Formula; Space group; Case; Functional; Remark; Result
K4TaNb3N8; P-4, #81; -; PBEsol; -; formation enthalpy -0.9 eV per atom
InSnO3; P-31m, #162; -2.4% isotropic strain within the (0001) plane; HSE06; -; calculated bandgap energy 2.4 eV
ordered NbAs0.5P0.5; Cm, #8; ε_[001] = +3%, uniaxial; PBEsol+SOC; -; average DOS within approximately ±0.4 eV of the Fermi level 0.291 states/eV per atom
CuBaOH; P4/nmm; -; HSE06; -; average DOS within approximately ±0.2 eV of the Fermi level 0.016 states/eV per atom
In2Ga2BAs5; C2, #5; -; PBEsol; doubtful: it relaxed to a cell whose proportions differ from the given one's by over 8%; formation enthalpy 0.0 eV per atom
HgZnTe2; P63mc; -; PBEsol; -; "single-crystal elastic constant C44 15.27 GPa; ν (Hill average) 0.331; longitudinal sound velocity vl (polycrystalline) 3.109 km/s; S-wave velocity of the polycrystalline material 1.561 km/s; Debye characteristic temperature from elastic data 165.6 K"
Ca3BeN2O; P4/mmm; -; PBEsol+U; -; calculated bandgap energy 1.3 eV
Mo5Sn; Cmmm, #65; -; r²SCAN; -; "ρ_calc 10.12 g/cm³; avg. NN distance rNN 2.726 Å; lattice constant a 4.480 Å; b 13.48 Å; c-axis length 3.251 Å; average distance from the Mo site to its first coordination shell 2.923 Å"
ZrFeRhGa; F-43m, #216; -; LDA; doubtful: it includes the strain energy of another functional's geometry; formation enthalpy -0.6 eV per atom
Sr2PdAg; P4/mmm, #123; -; OFR2; -; atomic volume 27 Å^3/atom
Fe3CoPt2; P2/m, #10; -; PBEsol; -; atomic volume 13 Å^3/atom
Sb2B2N3P; R3m, #160; -; r2SCAN+rVV10; -; formation enthalpy 0.1 eV per atom